Calculations on Al2HfO8Sr3 (P-3m1) with r2SCAN yield an energy spacing of the two uppermost valence bands of 0.00 eV.